DFT results

Compound & Space group & Case & Method & Bader charge of the Ta atom (defect charge +2) [e] & Bader charge of the Ta atom (defect charge +1) [e] & Bader charge of the Ta atom (defect charge 0) [e] \\
\hline
cubic ordered AlSb0.125As0.875 & F-43m, no. 216 & Ta interstitial, an ordered alloy & r2SCAN & 0.61 & 0.23 & -0.04 \\